Crystal & Symmetry & System & Method & Remark & Smallest-magnitude principal value of the ²⁷Al hyperfine tensor [MHz] & Intermediate-magnitude principal value of the ²⁷Al hyperfine tensor [MHz] & ²⁷Al principal hyperfine constant A$_{ii}$ (largest in magnitude) [MHz] \\
\hline
aluminium nitride & - & zirconium–titanium defect pair (Zr$_{Al}$–Ti$_{Al}$), charge +1, spin 1/2, about Cs symmetry, nucleus: Al with 4 N at 1.86 to 1.90 Å, 3.23 Å from the atom with the most spin, mean of 2 alike & HSE & the isotropic part lacks core polarization & 3.28 & 4.10 & 5.99 \\
alpha-aluminum(III) oxide & R-3c & fluorine–chlorine defect pair (F$_{O}$–Cl$_{O}$), charge +1, spin 1/2, about C1 symmetry, nucleus: Al with 4 O at 1.77 to 2.01 Å and 1 Cl at 2.18 Å, 2.56 Å from the atom with the most spin & HSE & this charge is never the stable one; the isotropic part lacks core polarization & 471 & 472 & 547 \\